{"compound": "low-density a-InGaZnO4 (ρ = 4.75 g/cm³)", "system": "O atom (bonded to 1 Ga and 2 Zn at 1.82 to 1.95 Å), pristine, quenched model 7", "method": "LAK on r²SCAN geometries", "remark": "such values missed their lab check; a learned potential made the glass", "¹⁷O quadrupolar coupling constant C_Q [MHz]": 4.46}
{"compound": "non-crystalline HfO2 with 6.7 surface OH groups per square nanometer", "system": "reaction BCl3 → BCl2* + Cl*, surface cell area 1.19 nm²", "method": "r²SCAN+rVV10", "remark": "one patch of a glass that a learned potential made; other bonds change too", "dTS(B–O) of the bond formed in the reaction [Å]": 1.35, "dTS(Cl–Hf) of the bond formed in the reaction [Å]": 2.73, "dTS(B–Cl) of the bond cleaved in the reaction [Å]": 2.47, "lower bound for the imaginary normal-mode frequency of the first-order saddle point [cm-1]": 99}
{"compound": "polar orthorhombic (Pca21) HfO2 with Sr on 3.12% of the cation sites and compensating vacancies on 1.56% of the O sites", "system": "(001) film at -1% biaxial strain, one quasi-random Hf31SrO63 cell", "method": "LDA", "remark": "not checked against measurements", "⟨ε^S⟩, static relative permittivity": 20.5, "out-of-plane static dielectric constant at fixed strain": 21.2, "average high-frequency dielectric constant ε∞": 5.11, "κ along the long axis a (static, fixed strain)": 18.4, "κ along b (static, fixed strain)": 21.7, "εcc(0) at fixed strain, c being the polar axis": 21.2}
{"compound": "antipolar orthorhombic (Pbca) HfO2 where Y occupies 6.25% of the cation sites and the O sublattice has 1.56% compensating and 3.12% uncompensated vacancies", "system": "σ = 0, single SQS configuration, Hf30Y2O61", "method": "r²SCAN+rVV10", "effective coordination number of Y": 6.9, "average bond length of Y [Å]": 2.283, "effective coordination number of Hf": 6.4, "average bond length of Hf [Å]": 2.123, "effective coordination number of O": 3.4, "average bond length of O [Å]": 2.129}
{"compound": "clean In2O3(111), bixbyite (D5_3) structure", "system": "reaction In* + 3 HCl(g) + 2 pyridine(g) → In vacancy holding 3 H + InCl3(py)2(g) (py = pyridine) at a top In atom (originally bonded to 5 O), 1.78 nm² supercell", "method": "ωB97M-V//r²SCAN+rVV10", "remark": "not checked against measurements", "overall reaction energy, normalized per atom removed [eV]": -3.67}
{"compound": "gas-phase reaction SiCp(NMe2)3 → Si(NMe2)3 + Cp", "method": "PBE0-D3(BJ)", "remark": "not checked against measurements", "bond dissociation enthalpy at 298 K [kJ/mol]": 303.7, "entropy of reaction, ΔS_rxn (T = 298 K, P = 1 bar) [J/(mol K)]": 225}
{"compound": "pre-reactive complex in the gas-phase reaction of TaCl5 with CH3CH(CH3)OH forming Ta(CH3CH(CH3)O)Cl4 and HCl", "system": "spin singlet", "method": "PBE0-D3(BJ)//ωB97X-D3(BJ)", "remark": "not checked against measurements", "enthalpy relative to the separated reactants at 298 K [kJ/mol]": -91.7}
{"compound": "otherwise hydrogen-covered germanium (110) face", "system": "band of the Ge-H stretch of GeH bonded to three Ge (2 modes per cell) at the reacting site before the step Si2H6(g) → Si2H5* + H* (at two bonded surface atoms (bare Ge and bare Ge)), 1.4 nm² surface cell", "method": "r²SCAN+rVV10", "remark": "not checked against measurements; this method's intensities are noisy on Si and Ge, and weak ones by twofold or more", "infrared intensity I⊥ (per cell, field perpendicular to the surface plane) [km/mol]": 36}
{"compound": "NiSi", "space_group": "No. 62", "system": "sulfur interstitial migration, at rest S takes a site of Ni and pushes that atom out, at the highest saddle for diffusion along [010], S next to 4 Ni and 3 Si, host Si displaced off the lattice sites", "method": "r²SCAN", "S Bader charge [e]": -1.04, "sulfur atomic volume V from Bader partitioning [Å³]": 14.6}
{"compound": "Ru2P", "space_group": "No. 62", "system": "crystal structure from r2SCAN, cell edges b, a, c in order of increasing length", "method": "PBEsol", "ballistic conductance per unit area across the (111) plane [×10¹⁵ S/m²]": 0.391}
{"compound": "the gas-phase reaction MoOCl4 + Si(CH3)(OSiH3)3 → MoO(CH3)Cl3 + SiCl(OSiH3)3", "system": "second reactant: a molecular model of a methyl; surface modeled: a low-k organosilicate", "method": "transition-state theory with Eckart tunneling on r²SCAN-D4//ωB97X-D3(BJ)", "remark": "not checked against measurements", "log10 of the high-pressure-limit rate constant (cm³ molecule⁻¹ s⁻¹) at 100 °C": -41.9, "log10 of the high-pressure-limit rate constant (cm³ molecule⁻¹ s⁻¹) at 200 °C": -36.5, "log10 of the high-pressure-limit rate constant (cm³ molecule⁻¹ s⁻¹) at 300 °C": -33.0, "log10 of the high-pressure-limit rate constant (cm³ molecule⁻¹ s⁻¹) at 400 °C": -30.5}
{"compound": "β-Si3N4(0001) termination carrying 6.0 NH2 + 6.0 NH per nm²", "system": "Si atom (in SiH2; bonded to 2 H, and to 2 N of the surface) of the adsorbed product of the step N-H* + N-SiH3* → (N)2SiH2* + H2 (earlier: SiH3(NiPr2) binds at N-H and loses NiPr2 as HNiPr2), surface concentration Γ = 0.67 nm⁻²", "method": "HSE06 ΔSCF on r²SCAN+rVV10 geometries", "remark": "its lab check passed, but had no case like this; the product may have lower forms", "Si 2p3/2 core-level binding energy (CLBE, from the surface's pre-adsorption vacuum level, aligned to one measured peak) [eV]": 104.71, "Si 2p3/2 BE shift from the substrate signal [eV]": 0.03}
{"compound": "Mo(110) slab with a p(2×1) array of O adatoms in threefold-coordinated hollows (½ monolayer)", "system": "O atom (bonded to Ru, and to 3 Mo of the surface; one of 3 alike) of intact adsorbed RuO4, surface concentration Γ = 0.89 nm⁻²", "method": "PBEsol ΔSCF on r²SCAN+rVV10 geometries", "remark": "its lab check passed, but had no case like this; partly dissociated, with a bond stretched by over 18%; at best metastable, as a reacted form is lower; a bond of the surface opens", "O 1s core-level binding energy (CLBE, Fermi-level reference, aligned to one measured peak) [eV]": 530.90}
{"compound": "Rh(O2CH)2(g) dissociating to Rh(O2CH)(g) and O2CH(g)", "method": "ωB97M-V//ωB97X-D3(BJ)", "remark": "not checked against measurements", "D_0 [eV]": 3.94}
{"compound": "CHCHCCHCH* dissociation into CHCHC* and C2H2* on the Al-terminated θ-CuAl2(001) surface", "method": "RPBE//rev-vdW-DF2", "remark": "not checked against measurements", "reaction energy at infinite separation of the adsorbed species [eV]": 0.57}
{"compound": "amorphous HfO2 on amorphous InGaZn4O7", "system": "Hf atom (bonded to 5 O at 1.93 to 2.25 Å; 2.4 Å from the defect's centre; 0.5 Å into the amorphous HfO2 from the interface) at an O vacancy with added 2 H (charge +4; 1.2 Å into the amorphous InGaZn4O7 from the interface) in a stack", "method": "HSE06", "remark": "one small model of the interface; includes a wider rearrangement of the stack; the passivant doesn't stay bonded at the defect", "IAO-derived net atomic charge q(Hf) in the ground state [e]": 1.53}
{"compound": "a Si dangling bond (backed by two Si and one O) near the interface of HfO2/SiO2 on Si(001)", "system": "0.5 Å into the Si from interface 4, the lower (001) face of Si against SiO2, total charge 0, reaction: Si-H + H2S → Si-SH + H2", "method": "r²SCAN", "remark": "one path at one site in one model; not checked against measurements", "energy barrier from the initial state to the transition state [eV]": 1.57}
{"compound": "amorphous phase of In-Ga-Zn-O with 3:1:1 cation stoichiometry", "system": "O atom (bonded to 4 In; 3.87 Å from the defect) at an O vacancy (charge 0; the missing O was bonded to 2 In, 1 Ga and 1 Zn; nearest metals In at 1.4 Å, Ga at 1.7 Å, Zn at 2.5 Å, In at 2.5 Å and In at 3.7 Å)", "method": "r²SCAN", "remark": "such values missed their lab check; a learned potential made the glass", "¹⁷O quadrupolar coupling constant C_Q [MHz]": 1.90, "electric field gradient asymmetry parameter": 0.27}
{"compound": "homogeneous gas reaction in which Ta(CH3)3Cl2 and Al(CH3)3 swap ligands to yield Ta(CH3)4Cl and Al(CH3)2Cl", "method": "ωB97M-V//ωB97X-D3(BJ)", "remark": "not checked against measurements", "ΔrH(298 K) [kJ/mol]": 20.0, "ΔG_rxn (100 °C, 1 bar) [kJ/mol]": 12.0, "ΔG_rxn (200 °C, 1 bar) [kJ/mol]": 9.3, "ΔG_rxn (300 °C, 1 bar) [kJ/mol]": 6.5, "ΔG_rxn (400 °C, 1 bar) [kJ/mol]": 3.7}
{"compound": "amorphous phase of In-Ga-Zn-O with 2:1:2 cation stoichiometry", "system": "O atom (neighbours Ga at 1.84 Å (which has 4 O), Ga at 1.90 Å (5 O), Zn at 1.96 Å (5 O)), pristine structure from quench run 3, 1 eV line broadening, absolute energy scale set by the measured peak of ZnO", "method": "LAK with a full core hole on r²SCAN geometries", "remark": "such values missed their lab check; a learned potential made the glass", "E_onset (O K-edge, σ = 0.25 Mb) [eV]": 532.63, "O K-edge XAS centroid (528–548 eV) [eV]": 538.85, "photon energy of the 1st of 4 absorption maxima at the oxygen K edge [eV]": 534.6, "O K-edge XAS peak position (peak 2 of 4) [eV]": 536.5, "position of the 3rd of 4 oxygen K-edge X-ray absorption peaks [eV]": 542.3, "X-ray absorption peak energy Ep (O K edge, 4th of 4 peaks) [eV]": 545.1}
{"compound": "the reaction SiHI3* → SiI3* + H* on Si-terminated C49-TiSi2(021) (axes a < c < b)", "method": "optB88-vdW//rev-vdW-DF2", "remark": "not checked against measurements; the surface itself rearranges; an adsorbate has partly split", "reaction energy at infinite separation of the adsorbed species [eV]": -1.04}
{"compound": "gaseous SiCl2(OSiMe3)", "system": "name: dichloro(trimethylsiloxo)silicon", "method": "PBE0-D3(BJ)//ωB97X-D3(BJ)", "remark": "not checked against measurements", "IE_v [eV]": 8.65, "adiabatic ionization energy [eV]": 7.03, "electron affinity (vertical) [eV]": 1.31, "EA_adiab [eV]": 2.39, "VDE (anion) [eV]": 3.40}
{"compound": "GaN", "system": "Li_Ga, net spin moment: 3 μB for charge +1, 2 μB for charge 0", "method": "HISS", "remark": "the same atoms are lower as another defect; the spin is unsure; from an extrapolated curve; such barriers missed their lab check, and real ones can be far lower", "electron capture barrier Eb (classical, CCD, initial charge state q = +1) [eV]": 2.35, "classical barrier for hole capture at charge state 0 (configuration-coordinate diagram) [eV]": 0.04, "Marcus-theory energy barrier to hole capture, initial charge 0 [eV]": 0.04}
{"compound": "antipolar o-HfO2 (Pbca) with 18.8% Dy cation substitution compensated by 4.69% vacancies on the O sublattice", "system": "σ = 0, single SQS configuration, Hf26Dy6O61", "method": "r²SCAN", "remark": "not checked against measurements; a more distorted form of the stress-free antipolar phase is lower", "shortest pseudocubic lattice parameter [Å]": 5.090, "second-longest pseudocubic lattice parameter [Å]": 5.139, "longest pseudocubic lattice parameter [Å]": 5.259}